Y2IrCu3Ge4 [P-4m2] / DFT-r2SCAN / mean Bader charge (Y) 1.74 e / mean Bader charge (Ir) -1.19 e / mean Bader charge (Cu) -0.31 e / mean Bader charge (Ge) -0.34 e
As2 Ge1 La4 S1 [P2/m, no. 10] / r2SCAN+rVV10 / mean Bader basin volume (La) 23.2 Å³ / mean Bader basin volume (Ge) 35.9 Å³ / mean Bader basin volume (As) 35.1 Å³ / mean Bader basin volume (S) 31.0 Å³